compound  symmetry  system  functional  maximum PF/τ at 300 K [×10¹⁰ W/(m K² s)]  maximum PF/τ at 600 K [×10¹⁰ W/(m K² s)]  maximum PF/τ at 900 K [×10¹⁰ W/(m K² s)]
BiCaLaTe  R3m, rhombohedral  holes in the valence band  HSE06 with spin–orbit coupling  3.1  10  18